AgAs2 (I4/mmm) / LDA (remark: doubtful: it includes the strain energy of another functional's geometry) / relative energy E_rel (reference: Pnnm structure): 49.93 meV/atom
InS (indium monosulfide) (P6_3mc) / LDA / relative energy E_rel (reference: Pnnm structure): 287.0 meV/atom
pyrite-type iron ditelluride / MACE-MPA-0 (machine-learned potential) (remark: doubtful: it includes the strain energy of another functional's geometry) / relative energy E_rel (reference: Pnnm structure): 15.31 meV/atom
CoTe2 (cobalt ditelluride) (Pa-3) / SevenNet-l3i5 (machine-learned potential) (remark: doubtful: it includes the strain energy of another functional's geometry) / relative energy E_rel (reference: Pnnm structure): 20.44 meV/atom
MnS2 (Pa-3) / r2SCAN (remark: doubtful: it includes the strain energy of another functional's geometry) / relative energy E_rel (reference: Pnnm structure): 46.18 meV/atom